Computed values

According to r2SCAN with spin-orbit coupling, HgGeSe3 in C2221 has a r²SCAN valence-band split-off gap Δso of 0.361 eV, a VB-edge spin splitting Δv from r2SCAN of 3 meV, an αR (VBM, r2SCAN) of 0.16 eV Å, a fraction of the valence-band-edge spin texture along a single axis (r2SCAN) of 80 % and a r2SCAN overall share of valence-band-edge spins along a single axis of 80 %.
According to r2SCAN with spin-orbit coupling, RbPd2Se3 in P-3m1 has a r²SCAN valence-band split-off gap Δso of 0.154 eV, a VB-edge spin splitting Δv from r2SCAN of 0.000 meV, an αR (VBM, r2SCAN) of 0.00 eV Å, a CBM spin splitting (r2SCAN) of 0.000 meV and a CBM Rashba splitting parameter calculated with r²SCAN of 0.00 eV Å.